compound  case  theory  remark  solution energy (taking up bixbyite In2O3 and giving off monoclinic HfO2) [eV per In]
free-standing (001) slab of polar orthorhombic (Pca21) HfO2 with 6 cation layers  polar c axis, 1×2 cell, 2 OH⁻ on the P+ face and 2 H⁺ on the P− face, 2 In_Hf + 1 V_O per 52 Å² cell, In in the outermost cation layer of the P− face  r2SCAN on r2SCAN+rVV10 geometries  not checked against measurements  -0.226